Simulation summary

With rev-vdW-DF2, we obtain for Hg3GeF6 (space group Cmmm) a density of 6.69 g/cm³ and an energy above competing phases of 56 meV/atom.
Calculations on La2MgGeO6 (space group Fm-3m) with r²SCAN yield a density-of-states mass of the electrons of 1.02 mₑ, an electron mass in the lightest direction of 0.66 mₑ, an electron mass in the heaviest direction of 0.66 mₑ, an electrons' distance to the next band at their edge of 0.00 eV, a density-of-states mass of the holes of 7.13 mₑ and a hole mass in the lightest direction of 1.72 mₑ.
With the Bethe-Salpeter equation (on r2SCAN's bands), we obtain for NaSrAlWO6 (space group F-43m) a binding energy of the lowest singlet exciton by the Bethe-Salpeter equation of 1.015 eV and a height of the lowest singlet exciton above the lowest triplet of 285.9 meV.
With HSE06, we obtain for BaNd3ON3 (space group P4/mmm) (remark: 4f levels left out) a calculated least direct gap of 0.74 eV.